Computed values

When a complex of F incorporated on the O sublattice and Sr incorporated on the Zr sublattice in m-zirconium dioxide (charge 0, spin 1/2, on the O site with 3 Zr at a mean 2.09 Å, about C1 symmetry, nucleus: Zr with 7 O at 1.99 to 2.37 Å, 2.12 Å from the atom with the most spin) is calculated with HSE06 (remark: this charge is never the stable one; the isotropic part lacks core polarization), the b(⁹¹Zr) (axial hf coupling, A∥ = a + 2b) is -1.10 MHz.